Computed values

- stannite Cu2CdSnS4 [I-42m]: r2SCAN+rVV10 E_form -0.53 eV/atom